free-standing (111) slab of monoclinic (P21/c) ZrO2 with 6 cation layers, bare, Al_Zr (1) with H_i (1) per 49 Å² cell, both in the surface cation layer
functional: PBEsol on r²SCAN+rVV10 geometries
remark: the same calculation in r2SCAN+rVV10 missed its lab check; includes a lasting rearrangement of the host
energy of segregation from the centre of the film (negative if exothermic): -0.900 eV per Al

substrate-free HfO2 film 6 cation layers thick, cut parallel to the (001) plane of the antipolar Pbca crystal, indexed on a 10.0 × 5.2 × 5.0 Å cell, clean surfaces, 1 Al substituting for Hf and 1 interstitial H per 52 Å² cell, dopants in the surface cation layer
functional: PBEsol on r²SCAN+rVV10 geometries
remark: the same calculation in r2SCAN+rVV10 missed its lab check
energy of segregation from the centre of the film (negative if exothermic): -1.927 eV per Al